Calculated properties

reaction of H3O⁺(aq) with the SiCN model cluster Si(CH3)(NH2)2-NHSiH3 that hydrolyzes the Si–N bond, microsolvated by 3 extra waters, 1 mol/L etchant, associative route, not the most favorable path found by ωB97M-V/SMD//B3LYP-D4 (remark: this method missed its lab check; ωB97M-V's Si-N barriers are far below those from measured etch rates) -> free energy of activation ΔG_act (25 °C, max. rise from reactants or any prior minimum) 82.7 kJ mol⁻¹
Σ19 (116)[1-10] symmetric tilt grain boundary in diamond-cubic Si by r2SCAN (remark: from thin grains and few k-points, so it can be tenths of an eV off; a lower structure may exist; may depend on the cell's size) -> E_HO − E_VBM(bulk) -0.09 eV, E_LUL − E_CBM,bulk -0.05 eV
bare Cu(111), C atom (in C2H6N; bonded to 3 H and N; one of 2 alike) of the adsorbed product of the step SiMe3(NMe2) → SiMe3* + NMe2*, coverage 1.14 per nm² by r²SCAN ΔSCF on r²SCAN+rVV10 geometries (remark: its lab check passed, but had no case like this; the product may have lower forms) -> C 1s XPS peak position on a Fermi-referenced binding-energy scale calibrated with one measured line 284.94 eV
Ca single atom on freestanding graphene with a V_6 hole (one C6 ring removed) edged by 6 substitutional O atoms, relaxed adsorption geometry by r²SCAN+rVV10 (remark: the spin state depends on the k-mesh) -> site-projected moment of Ca (Hirshfeld scheme) 0.71 μ_B, net magnetic moment (spin) 1.53 μ_B
fluorinated monoclinic-phase ZrO2(-111) in a rearranged configuration with surface fluorine, at an adsorbed HF loading of 1.5/nm², reaction HF(g) → HF(surface, split or whole), A = 1.33 nm² per surface cell by rev-vdW-DF2//r²SCAN+rVV10 (remark: not checked against measurements) -> avg. reaction energy, zero to current coverage -0.83 eV, mean energy of reaction for raising the coverage from 0.8 per nm² to this value -0.77 eV
(001)-oriented ferroelectric PbTiO3 film (P4mm) sandwiched between short-circuited TiN(001) electrodes, 16 cation planes thick, ending in TiO2 below and PbO above, rock-salt TiN strained to fit the film, abrupt single-domain model, polarized toward the top interface, planes counted from the interface that the polarization points away from by r²SCAN+rVV10 (remark: not checked against measurements; the electrode is strained by up to 8.1%) -> out-of-plane polar cation–anion displacement δ_z in cation plane 1 0.39 angstrom, out-of-plane polar cation–anion displacement δ_z in cation plane 2 0.48 angstrom, out-of-plane polar cation–anion displacement δ_z in cation plane 3 0.35 angstrom, out-of-plane polar cation–anion displacement δ_z in cation plane 4 0.48 angstrom, out-of-plane polar cation–anion displacement δ_z in cation plane 5 0.34 angstrom, out-of-plane polar cation–anion displacement δ_z in cation plane 6 0.47 angstrom
Be-alloyed rock-salt MgO containing 1 Be in place of Mg per 16 formula units, epitaxial (001) film fully strained on VN, monoclinic Cm phase by LDA (remark: not checked against measurements) -> strain energy E_strain relative to the zero-stress cell 24.1 meV per formula unit, average in-plane stress σ_avg (> 0 for tension) -9.3 GPa, biaxial strain ε (ε > 0 for tension) -2.45 %
the gas-phase reaction Mo((CH3)3CN)2(N(CH3)2)2 → Mo((CH3)3CN)2(N(CH3)2) + N(CH3)2 by r²SCAN+rVV10//PBE0-D3(BJ) (remark: not checked against measurements) -> enthalpy change for the reaction at 298 K 299.8 kJ mol⁻¹